[HSE06 on r2SCAN+rVV10 geometries] free-standing (100) slab of monoclinic (P21/c) HfO2 with 6 cation layers, relaxed in-plane lattice parameters, as-cut surface areas, clean surfaces (remark: this method missed its lab check; the k-mesh can miss a band edge): ionisation energy from the bulk band edge (mean of both faces) = 8.68 eV